Computed values

trigonal GaAl₂As₃ (112̄0) [#156], 4.0 Å film; GGA-PBEsol; mean distance to the nearest neighbour: 2.394 Å; distance between the film's outermost nuclei: 2.498 Å; shortest distance between two atoms: 2.391 Å
Li₂ReCl₆, neutral rhenium-site vacancy in a sheet, 36-atom cell; GGA-PBE; height between the outermost atoms: 3.267 Å; mean outward shift of the defect site's first shell of neighbours: 0.402 Å; largest shift of a host atom: 0.561 Å
Hf3As2 [C2/m]; SevenNet-l3i5 (machine-learned potential); bulk modulus: 131 GPa
monoclinic Ni₃Sn₂Sb₂ [#12], silicon at the antimony position, under -1% of biaxial strain in the (001) plane (on the ordered crystal's own axes), 10% Si; GGA-PBE; lattice constant a: 12.22 Å; lattice constant b: 4.054 Å; lattice constant c: 5.295 Å; mean distance from the doped site to its 5 nearest neighbours: 2.473 Å; change in volume per atom: -1.075 %
Pb, slab model of the (0001) surface, about 12 Å thick; GGA-PBE; work function: 3.85 eV
ZrO2 [P42/nmc], (101) surface, 14.7 Å film; r²SCAN; electron affinity: 2.88 eV; vs observed: ZrO2 (phase not stated): electron affinity = 2.4 eV
monoclinic TeSe (100) [#5], 11.0 Å film; GGA-PBEsol; ionization energy: 5.44 eV
tetragonal In₄GaAs₂Bi₃ (100) [#119], 4.6 Å film; r²SCAN; surface energy: 0.32 J/m2
Ga4As3P [P-43m], neutral P vacancy, 32-atom cell, from the pure elements; rSCAN (remark: doubtful: it includes the strain energy of another functional's geometry); defect formation energy: 3.99 eV
trigonal HfSSe [#156], two-dimensional structure, 2 layers; HSE06@PBE (remark: doubtful); ionization energy: 6.18 eV
zinc blende GaAs [#216], neutral arsenic-site vacancy, 32-atom cell; GGA-PBE; mean outward shift of the defect site's first shell of neighbours: -0.220 Å; largest shift of a host atom: 0.220 Å
monoclinic AuInSn [#12]; GGA-PBE; lattice constant a: 13.81 Å; lattice constant b: 3.713 Å; lattice constant c: 6.493 Å; density: 9.599 g/cm³; mean distance to the nearest neighbour: 2.887 Å; β of the conventional cell: 116.6 °
4H-PbI₂, copper at the lead position, 1 in 8; PBE+D3(BJ) (remark: doubtful); net spin moment of the cell: 1 μB; largest spin moment on one atom: 0.336 μB
quartz (SiO₂) [#154], (0001) slab, 5.5 Å film; TPSS; electron affinity: 4.46 eV; vs observed: SiO2 (amorphous): electron affinity = 0.9 eV (300 K, approximate)
tetragonal ZnSO₄ [#82]; GGA-PBE; energy of formation: -1.39 eV/atom; vs observed: ZnSO4 (orthorhombic, Pnma): formation enthalpy = -982.8 kJ/mol (298 K)
Na2HF [P4/mmm]; PET-MAD-S 1.6 (machine-learned potential); volume: 12.6 Å³/atom